First-principles data

Al3Ga3P4As2 (space group Cm), 1 + 1 superlattice / MACE-MPA-0 (machine-learned potential) / energy of formation -0.49 eV/atom
Al1 As2 Ga1 In2 Sb2 (space group Pmm2), 2/2 superlattice / DFT-PBE (remark: doubtful: it includes the strain energy of another functional's geometry) / energy of formation -0.19 eV/atom
I2 S1 Sb2 Se1 (space group Pmn2_1) / PBE+D3(BJ) / energy of formation -0.51 eV/atom
Th2SiGeTe2 (space group P4/mmm), 1 + 1 superlattice / DFT-PBEsol / energy of formation -0.98 eV/atom